First-principles data

reaction MoCp2* → Mo(Cp)* + (Cp)* on Si-terminated hexagonal MoSi2(10-11) by harmonic transition-state theory on rev-vdW-DF2 (remark: this method missed its lab check on barriers; the surface itself rearranges) => log10 of the forward rate constant in s⁻¹ (200 °C) 1.4, log10 of the forward rate constant in s⁻¹ (300 °C) 3.6, log10 of the forward rate constant in s⁻¹ (400 °C) 5.2
elementary step MoO2Cl2* → MoOCl2* + O* on NH-covered Mo(321) with 12.6 preadsorbed NH per nm², 1.11 nm² of surface per periodic cell by harmonic transition-state theory on rev-vdW-DF2 (remark: this method missed its lab check on clean surfaces' barriers; a bond is so stretched that an adsorbate may be little more than its pieces; it may split as it lands; the barrier may be far too high, as the path may not begin at the reactant's lowest pose; the layer rearranges into a higher form than its reference, and a lower one may exist; the barrier may be far too high, as the top wasn't joined to the reactant; no saddle, as the path falls straight to the products; may be too fast, as any rise to the separated fragments isn't counted) => log10 of the forward rate constant in s⁻¹ (200 °C) 5.3, log10 of the forward rate constant in s⁻¹ (300 °C) 6.6, log10 of the forward rate constant in s⁻¹ (400 °C) 7.5
*Ir(CH2CHCH2)3 + *H → *Ir(CH2CHCH2)2 + *CH3CHCH2 on Ir(100) by harmonic transition-state theory on RPBE//rev-vdW-DF2 (remark: only an estimate, as no saddle converged) => log10 of the forward rate constant in s⁻¹ (200 °C, per site at unit coverages) 9.5, log10 of the forward rate constant in s⁻¹ (300 °C, per site at unit coverages) 10.1, log10 of the forward rate constant in s⁻¹ (400 °C, per site at unit coverages) 10.5, log10 of the backward rate constant in s⁻¹ (300 °C, per site at unit coverages) -14.1
HI* → H* + I*, CoAl(110), Al/Co-terminated, 3.3 I·nm⁻² pre-adsorbed, 0.91 nm² of surface per periodic cell by harmonic transition-state theory on rev-vdW-DF2 (remark: this method missed its lab check on clean surfaces' barriers; the saddle is mainly another motion than the bond's breaking) => log10 of the forward rate constant in s⁻¹ (200 °C) 12.3, log10 of the forward rate constant in s⁻¹ (300 °C) 12.3, log10 of the forward rate constant in s⁻¹ (400 °C) 12.3, log10 of the backward rate constant in s⁻¹ (300 °C, per site at unit coverages) -8.8
*CHCHCHC + *O → *CCHCHC + *OH on Pt(111) by harmonic transition-state theory on RPBE//rev-vdW-DF2 => log10 of the forward rate constant in s⁻¹ (200 °C, per site at unit coverages) -2.3, log10 of the forward rate constant in s⁻¹ (300 °C, per site at unit coverages) 0.3, log10 of the forward rate constant in s⁻¹ (400 °C, per site at unit coverages) 2.2, log10 of the backward rate constant in s⁻¹ (300 °C, per site at unit coverages) 0.3
reaction Ru(C2H5)Cp(CO)2* → RuCp(CO)2* + C2H5* on Ru(0001) precovered with 7.5 NH per nm², 1.59 nm² of surface per periodic cell by harmonic transition-state theory on r2SCAN+rVV10//rev-vdW-DF2 (remark: the same calculation in rev-vdW-DF2 missed its lab check on clean surfaces' barriers; the layer has a lower arrangement that the search missed; may be too fast, as any rise to the separated fragments isn't counted) => log10 of the forward rate constant in s⁻¹ (200 °C) 2.4, log10 of the forward rate constant in s⁻¹ (300 °C) 4.3, log10 of the forward rate constant in s⁻¹ (400 °C) 5.6
reaction Rh(EtCp)(cod)* + O* → Rh(cyclo[C(CHCH3)CHCHCHCH])(cod)* + OH* on Rh(111) precovered with 7.6 O per nm², 1.57 nm² cell, cod: 1,5-cyclooctadiene by harmonic transition-state theory on RPBE//rev-vdW-DF2 (remark: includes a transfer of charge that depends on the cell, and is probably overstated; the layer has a lower arrangement that the search missed; the search may have missed a lower arrangement of the layer; a lower minimum lies just before the saddle; may be too fast, as any rise to the separated fragments isn't counted) => log10 of the forward rate constant in s⁻¹ (200 °C, per site at unit coverages) 4.0, log10 of the forward rate constant in s⁻¹ (300 °C, per site at unit coverages) 5.5, log10 of the forward rate constant in s⁻¹ (400 °C, per site at unit coverages) 6.6
CH2CCHCCH_ads → CH2CCHC_ads + CH_ads on ScSi(010) (Sc/Si-term., c < a < b) by harmonic transition-state theory on rev-vdW-DF2 (remark: this method missed its lab check on barriers) => log10 of the forward rate constant in s⁻¹ (200 °C) 1.7, log10 of the forward rate constant in s⁻¹ (300 °C) 3.7, log10 of the forward rate constant in s⁻¹ (400 °C) 5.2, log10 of the backward rate constant in s⁻¹ (300 °C, per site at unit coverages) 6.5, log10 of the reaction probability per collision from the gas (300 °C) 0.0
H transfer from adsorbed CH3CHCHC to the Si/Ti-terminated C54-TiSi2(131) surface (unit cell with a < b < c) to give CH2CHCHC* and H* by harmonic transition-state theory on optB88-vdW//rev-vdW-DF2 (remark: the same calculation in rev-vdW-DF2 missed its lab check on barriers) => log10 of the forward rate constant in s⁻¹ (200 °C) 7.5, log10 of the forward rate constant in s⁻¹ (300 °C) 8.4, log10 of the forward rate constant in s⁻¹ (400 °C) 9.1, log10 of the backward rate constant in s⁻¹ (300 °C, per site at unit coverages) 8.7
surface reaction RuCl* → Ru* + Cl* on the Al/Ru-terminated RuAl(110) surface by harmonic transition-state theory on r2SCAN+rVV10//rev-vdW-DF2 (remark: the same calculation in rev-vdW-DF2 missed its lab check on barriers; the slab's lower magnetic state isn't used) => log10 of the forward rate constant in s⁻¹ (200 °C) 6.5, log10 of the forward rate constant in s⁻¹ (300 °C) 7.6, log10 of the forward rate constant in s⁻¹ (400 °C) 8.3, log10 of the backward rate constant in s⁻¹ (300 °C, per site at unit coverages) 10.0
the reaction Hf(HCl)CpNCl* → HfCpNCl* + HCl* on Hf/N-terminated HfN(100) by harmonic transition-state theory on RPBE//rev-vdW-DF2 (remark: an earlier saddle may be higher; a reactant or product has no intact minimum) => log10 of the forward rate constant in s⁻¹ (200 °C) 13.0, log10 of the forward rate constant in s⁻¹ (300 °C) 13.1, log10 of the forward rate constant in s⁻¹ (400 °C) 13.1
iodine transfer to the surface (SiH2I2* → SiH2I* + I*) on Si-terminated NiSi2(111) with an initial Si adatom density of 15.6 nm⁻², 1.15 nm² of surface per periodic cell by harmonic transition-state theory on r2SCAN+rVV10//rev-vdW-DF2 (remark: the same calculation in rev-vdW-DF2 missed its lab check on clean surfaces' barriers) => log10 of the forward rate constant in s⁻¹ (200 °C) 8.2, log10 of the forward rate constant in s⁻¹ (300 °C) 9.0, log10 of the forward rate constant in s⁻¹ (400 °C) 9.5, log10 of the reaction probability per collision from the gas (300 °C) -3.7
AlI3* → AlI2* + I* on Cl-precovered, Al-terminated Al3Ta(110) (8.6 Cl/nm²), 1.4 nm² of surface per periodic cell by harmonic transition-state theory on optB88-vdW//rev-vdW-DF2 (remark: the same calculation in rev-vdW-DF2 missed its lab check on clean surfaces' barriers; the surface itself rearranges; the layer rearranges into a lower form than its reference; the layer has a lower arrangement that the search missed; counts from the reactant's rearranged layer; may include a further rebuilding of the surface; may be too fast, as any rise to the separated fragments isn't counted) => log10 of the forward rate constant in s⁻¹ (200 °C) -1.2, log10 of the forward rate constant in s⁻¹ (300 °C) 1.2, log10 of the forward rate constant in s⁻¹ (400 °C) 2.8
reaction SiCl* + H* → HCl* + Si* on Ni-terminated δ-Ni2Si(100) (axes b < a < c) precovered with 15.3 Si per nm², 1.05 nm² of surface per periodic cell by harmonic transition-state theory on RPBE//rev-vdW-DF2 (remark: the surface itself rearranges; the barrier may be too high, as the path starts above the reactants' lowest state) => log10 of the forward rate constant in s⁻¹ (200 °C, per site at unit coverages) -3.8, log10 of the forward rate constant in s⁻¹ (300 °C, per site at unit coverages) -0.8, log10 of the forward rate constant in s⁻¹ (400 °C, per site at unit coverages) 1.3
the reaction Co(CH2CHCH2)(CO)3* → Co(CH2CHCH)(CO)3* + H* on Co/Si-terminated CoSi(100) precovered with 15.4 H per nm², 1.56 nm² cell by harmonic transition-state theory on RPBE//rev-vdW-DF2 (remark: an adsorbed state may be short-lived; may be too fast, as any rise to the separated fragments isn't counted; the reactant is unbound in this method, so this means little) => log10 of the forward rate constant in s⁻¹ (200 °C) 6.7, log10 of the forward rate constant in s⁻¹ (300 °C) 7.9, log10 of the forward rate constant in s⁻¹ (400 °C) 8.7
dissociation of adsorbed C2H6 into adsorbed C2H5 and H on W(110) by harmonic transition-state theory on optB88-vdW//rev-vdW-DF2 (remark: the same calculation in rev-vdW-DF2 missed its lab check on barriers) => log10 of the forward rate constant in s⁻¹ (200 °C) 5.5, log10 of the forward rate constant in s⁻¹ (300 °C) 6.5, log10 of the forward rate constant in s⁻¹ (400 °C) 7.3, log10 of the backward rate constant in s⁻¹ (300 °C, per site at unit coverages) 2.5, log10 of the reaction probability per collision from the gas (300 °C) -5.2
reaction Co(iPr-amd)2* + H* → Co(iPr-amd)* + HiPr-amd* on Co/Si-terminated CoSi2(110), HiPr-amd: N,N'-diisopropylacetamidine, iPr-amd: N,N'-diisopropylacetamidinate by harmonic transition-state theory on optB88-vdW//rev-vdW-DF2 (remark: the same calculation in rev-vdW-DF2 missed its lab check on barriers; the saddle is only one stage's, and another may be higher; the barrier may be far too high, as the path may not begin at the reactant's lowest pose; DFT didn't follow the whole path) => log10 of the forward rate constant in s⁻¹ (200 °C, per site at unit coverages) 6.8, log10 of the forward rate constant in s⁻¹ (300 °C, per site at unit coverages) 7.9, log10 of the forward rate constant in s⁻¹ (400 °C, per site at unit coverages) 8.6, log10 of the backward rate constant in s⁻¹ (300 °C, per site at unit coverages) -16.2
step in which adsorbed cyclo[CH(SiCl3)CHCHCHCH] gives up Cl to the Si-terminated ZrSi2(021) surface (axes c < a < b), leaving cyclo[CH(SiCl2)CHCHCHCH]* by harmonic transition-state theory on r2SCAN+rVV10//rev-vdW-DF2 (remark: the same calculation in rev-vdW-DF2 missed its lab check on barriers; DFT didn't follow the whole path) => log10 of the forward rate constant in s⁻¹ (200 °C) -2.5, log10 of the forward rate constant in s⁻¹ (300 °C) 0.1, log10 of the forward rate constant in s⁻¹ (400 °C) 1.9, log10 of the backward rate constant in s⁻¹ (300 °C, per site at unit coverages) -7.2, log10 of the reaction probability per collision from the gas (300 °C) -4.7
SiHCl3* → SiHCl2* + Cl* on I-precovered, Si-terminated TaSi2(10-12) (6.5 I/nm²), 1.53 nm² of surface per periodic cell by harmonic transition-state theory on rev-vdW-DF2 (remark: this method missed its lab check on clean surfaces' barriers; the surface itself rearranges; an adsorbed state may be short-lived; the layer rearranges into a higher form than its reference, and a lower one may exist; the search may have missed a lower arrangement of the layer) => log10 of the forward rate constant in s⁻¹ (200 °C) -17.7, log10 of the forward rate constant in s⁻¹ (300 °C) -12.6, log10 of the forward rate constant in s⁻¹ (400 °C) -9.0
AlH(CH2CHCH2)(ads) → Al(CH2CHCH2)(ads) + H(ads) on Al-terminated NiAl(100) by harmonic transition-state theory on r2SCAN+rVV10//rev-vdW-DF2 (remark: the same calculation in rev-vdW-DF2 missed its lab check on barriers) => log10 of the forward rate constant in s⁻¹ (200 °C) 9.1, log10 of the forward rate constant in s⁻¹ (300 °C) 9.9, log10 of the forward rate constant in s⁻¹ (400 °C) 10.5, log10 of the backward rate constant in s⁻¹ (300 °C, per site at unit coverages) 7.7
the reaction CH3CH2CH2C* → CH3CH2CHC* + H* on Si-terminated HfSi(210) (axes b < c < a) by harmonic transition-state theory on rev-vdW-DF2 (remark: this method missed its lab check on barriers) => log10 of the forward rate constant in s⁻¹ (200 °C) 8.4, log10 of the forward rate constant in s⁻¹ (300 °C) 9.2, log10 of the forward rate constant in s⁻¹ (400 °C) 9.8, log10 of the backward rate constant in s⁻¹ (300 °C, per site at unit coverages) 9.5
the reaction TiBr4* → TiBr3* + Br* on Al-terminated Al3Ti(110) precovered with 3.6 CH3CH(CH2)CH3 per nm², 1.4 nm² cell by harmonic transition-state theory on r2SCAN+rVV10//rev-vdW-DF2 (remark: the same calculation in rev-vdW-DF2 missed its lab check on clean surfaces' barriers; the program warned about an electronic state; an adsorbed state may be short-lived; the layer rearranges into a higher form than its reference, and a lower one may exist; may be too fast, as any rise to the separated fragments isn't counted) => log10 of the forward rate constant in s⁻¹ (200 °C) 4.0, log10 of the forward rate constant in s⁻¹ (300 °C) 5.3, log10 of the forward rate constant in s⁻¹ (400 °C) 6.2
the reaction Al(C2H5)3F* → Al(C2H5)2F* + C2H5* on Al-terminated D023-ZrAl3(110) by harmonic transition-state theory on rev-vdW-DF2 (remark: this method missed its lab check on barriers) => log10 of the forward rate constant in s⁻¹ (200 °C) 7.5, log10 of the forward rate constant in s⁻¹ (300 °C) 8.5, log10 of the forward rate constant in s⁻¹ (400 °C) 9.3, log10 of the backward rate constant in s⁻¹ (300 °C, per site at unit coverages) 5.1
H2(ads) + Cl(ads) → HCl(ads) + H(ads) on Si/Ti-terminated Ti5Si3(0001) by harmonic transition-state theory on RPBE//rev-vdW-DF2 (remark: the program warned about an electronic state; only an estimate, as no saddle converged) => log10 of the forward rate constant in s⁻¹ (200 °C, per site at unit coverages) -1.5, log10 of the forward rate constant in s⁻¹ (300 °C, per site at unit coverages) 1.0, log10 of the forward rate constant in s⁻¹ (400 °C, per site at unit coverages) 2.7, log10 of the backward rate constant in s⁻¹ (300 °C, per site at unit coverages) 10.5
the reaction Cu(hfac)2* + H* → Cu(hfac)* + Hhfac* on Al/Cu-terminated θ-CuAl2(101), Hhfac: hexafluoroacetylacetone (enol), hfac: hexafluoroacetylacetonate by harmonic transition-state theory on rev-vdW-DF2 (remark: this method missed its lab check on barriers; a bond is so stretched that an adsorbate may be little more than its pieces; the barrier may be far too high, as the path may not begin at the reactant's lowest pose; only an estimate, as no saddle converged) => log10 of the forward rate constant in s⁻¹ (200 °C, per site at unit coverages) -0.2, log10 of the forward rate constant in s⁻¹ (300 °C, per site at unit coverages) 2.2, log10 of the forward rate constant in s⁻¹ (400 °C, per site at unit coverages) 3.9
reaction Al(CH3CH(CH2)CH3)3Cl* → Al(CH3CH(CH2)CH3)2Cl* + CH3CH(CH2)CH3* on Al/Cu-terminated η2-CuAl(001) (axes b < c < a) by harmonic transition-state theory on RPBE//rev-vdW-DF2 => log10 of the forward rate constant in s⁻¹ (200 °C) 4.8, log10 of the forward rate constant in s⁻¹ (300 °C) 6.2, log10 of the forward rate constant in s⁻¹ (400 °C) 7.3, log10 of the backward rate constant in s⁻¹ (300 °C, per site at unit coverages) 0.3
Ni(N,N,N',N'-tetramethylethylenediamine)(CH3)Cl* + H* → Ni(N,N,N',N'-tetramethylethylenediamine)Cl* + CH4* on Ni(111), tmeda: tetramethylethylenediamine by harmonic transition-state theory on rev-vdW-DF2 (remark: this method missed its lab check on barriers; only an estimate, as no saddle converged; further bonds break past the saddle) => log10 of the forward rate constant in s⁻¹ (200 °C, per site at unit coverages) 6.6, log10 of the forward rate constant in s⁻¹ (300 °C, per site at unit coverages) 7.8, log10 of the forward rate constant in s⁻¹ (400 °C, per site at unit coverages) 8.6, log10 of the backward rate constant in s⁻¹ (300 °C, per site at unit coverages) -1.6
dissociation of adsorbed Mo(NH3)I2 into adsorbed Mo(NH3)I and I on Mo/N-terminated β-Mo2N(001) by harmonic transition-state theory on RPBE//rev-vdW-DF2 (remark: the saddle has no imaginary mode on a rigid slab; the saddle is mainly another motion than the bond's breaking) => log10 of the forward rate constant in s⁻¹ (200 °C) 12.2, log10 of the forward rate constant in s⁻¹ (300 °C) 12.3, log10 of the forward rate constant in s⁻¹ (400 °C) 12.3, log10 of the backward rate constant in s⁻¹ (300 °C, per site at unit coverages) 9.0
the reaction HI* → H* + I* on Si-terminated Mo3Si(110) precovered with 6.7 I per nm², 1.35 nm² cell by harmonic transition-state theory on rev-vdW-DF2 (remark: this method missed its lab check on clean surfaces' barriers) => log10 of the forward rate constant in s⁻¹ (200 °C) 8.2, log10 of the forward rate constant in s⁻¹ (300 °C) 9.0, log10 of the forward rate constant in s⁻¹ (400 °C) 9.6, log10 of the backward rate constant in s⁻¹ (300 °C, per site at unit coverages) 8.4
the reaction TiCl4* + H* → TiCl3* + HCl* on Al-terminated γ-TiAl(110) precovered with 8.8 H per nm², 1.37 nm² cell by harmonic transition-state theory on optB88-vdW//rev-vdW-DF2 (remark: the same calculation in rev-vdW-DF2 missed its lab check on clean surfaces' barriers; the barrier may be too high, as the path starts above the reactants' lowest state; the layer rearranges into a higher form than its reference, and a lower one may exist; only an estimate, as no saddle converged; may be too fast, as any rise to the separated fragments isn't counted) => log10 of the forward rate constant in s⁻¹ (200 °C, per site at unit coverages) -13.0, log10 of the forward rate constant in s⁻¹ (300 °C, per site at unit coverages) -8.3, log10 of the forward rate constant in s⁻¹ (400 °C, per site at unit coverages) -4.9
reaction Ru(acac)2(CO)2* → Ru(CH3C(O)CC(CH3)O)(acac)(CO)2* + H* on Ru/Si-terminated CsCl-type RuSi(110), acac: acetylacetonate by harmonic transition-state theory on RPBE//rev-vdW-DF2 (remark: the reactant is unbound in this method, so this means little) => log10 of the forward rate constant in s⁻¹ (200 °C) -0.4, log10 of the forward rate constant in s⁻¹ (300 °C) 2.0, log10 of the forward rate constant in s⁻¹ (400 °C) 3.6
reaction TiO(CH3CH(CH3)O)2* → Ti(CH3CH(CH3)O)2* + O* on N/Ti-terminated TiN(100) by harmonic transition-state theory on RPBE//rev-vdW-DF2 => log10 of the forward rate constant in s⁻¹ (200 °C) -10.0, log10 of the forward rate constant in s⁻¹ (300 °C) -5.9, log10 of the forward rate constant in s⁻¹ (400 °C) -3.0, log10 of the backward rate constant in s⁻¹ (300 °C, per site at unit coverages) 8.2